Simulation summary

PBEsol run on NiUAs₂ (P4/nmm) (remark: not the ground state) finished: formation energy per atom = -0.59 eV per atom
rev-vdW-DF2 run on W₄HfSe₁₀ (P3̄m1) finished: formation energy per atom = -0.46 eV per atom
r2SCAN run on V₄N (Pm3̄m) finished: formation energy per atom = -0.53 eV per atom
PBEsol run on Sr3Al2O6 (I4/mmm) finished: formation energy per atom = -3.00 eV per atom; vs experiment: Sr3Al2O6 (Pa-3): formation enthalpy -844.79 kcal/mol, or -3.3303 eV/atom (298 K)
PET-OMat-S+D3(BJ) (machine-learned potential) run on IrTeBr (C2/m) finished: formation energy per atom = -0.33 eV per atom
RPA@PBEsol run on Co₃C (R3̄c) (remark: doubtful: it includes the strain energy of another functional's geometry) finished: formation energy per atom = 0.23 eV per atom; vs experiment: Co3C (Pnma): formation enthalpy 3.95 kcal/mol (298 K)
r2SCAN run on CoSnAl2 (Cmcm) finished: formation energy per atom = -0.11 eV per atom
PBEsol run on Ag3SnTe4 (Pmn21) finished: formation energy per atom = -0.05 eV per atom